Calculated properties

Within TASK on r2SCAN+rVV10 geometries, 2H-WSe$_2$ (space group P63/mmc) doped with 2.0×10²¹ cm⁻³ sulfur occupying 6.25% of the selenium sites (layered bulk crystal, periodic neutral dopants, pristine r2SCAN+rVV10 cell, no SOC) (remark: not checked against measurements) is found to have an energy of the conduction valley at 0.25 of the way from K to H relative to the band edge (undoped host) of 0.096 eV, a depth of the valence valley at K below the valence band edge (undoped host) of 0.222 eV and a change on doping in the depth of the valence valley at K below the valence band edge of 0.040 eV. 2H-WSe2 (P63/mmc) with Ti on 4.17% of the W sites (6.7×10²⁰ cm⁻³) (bulk layered crystal, periodic array of neutral dopants, at the undoped r2SCAN+rVV10 lattice, no spin-orbit coupling) was studied in TASK on r2SCAN+rVV10 geometries (remark: not checked against measurements; its carriers are neither clearly free nor bound), where its energy of the conduction valley at 0.25 of the way from K to H relative to the band edge (undoped host) equals 0.096 eV, its change on doping in the energy of the conduction valley at 0.25 of the way from K to H relative to the band edge equals 0.008 eV and its depth of the valence valley at K below the valence band edge (undoped host) equals 0.222 eV.